Computed values

| crystal | system | method | remark | Cl 2p3/2 BE shift (reference: Cl attached to Al in AlCl3 vapor) [eV] | Cl 2p3/2 BE shift, initial-state part (reference: Cl bonded to Al in gas-phase AlCl3) [eV] | Cl 2p3/2 core-level shift minus its initial-state part, relative to Cl bonded to Al in gas-phase AlCl3 [eV] |
|---|---|---|---|---|---|---|
| clean AlN(10-10) slab | Cl atom (bonded to 2 Al of the surface) of reacted AlCl3 (split into AlCl2 (on Al and N) and Cl (on Al)), coverage = 1.08/nm2 | r2SCAN ΔSCF on r2SCAN+rVV10 geometries | not checked against measurements; other products may be lower | -2.71 | -1.00 | -1.71 |